First-principles data

monoclinic FrNb(PO<sub>4</sub>)<sub>2</sub> [C2/m] was studied in r²SCAN, where its average Bader volume per Fr atom equals 42.0 Å³, its average Bader volume per Nb atom equals 8.8 Å³, its average Bader volume per P atom equals 2.9 Å³ and its average Bader volume per O atom equals 17.0 Å³.